Formula & Space group & Theory & Remark & ΔH_mix relative to ScPO4 (I-4) and GaPO4 (I-4) [meV/atom] \\
\hline
ScGaP2O8 & P-4 & GGA-PBEsol & doubtful: the cell and its end members may not have kept one structure & 14.10 \\